DFT results

orthorhombic ordered Cd$_{0.25}$Zn$_{0.75}$Se$_{0.25}$S$_{0.5}$Te$_{0.25}$ (space group Pmm2) was studied in Stillinger-Weber (force field), where its mixing enthalpy with respect to Pmm2 CdZn$_3$Se$_3$Te and Pmm2 CdZn$_3$S$_3$Te equals 1.153 meV per atom.